formula	symmetry	case	theory	remark	N(E) within ~0.2 eV of EF [states/eV per atom]
IrIn₆	P4/mmm, #123	at p = 4 GPa	TM	doubtful	0.443
NbTi₃N₄	Pmmm, #47	with the lattice vectors of HfTi₃N₄	HISS	-	0.337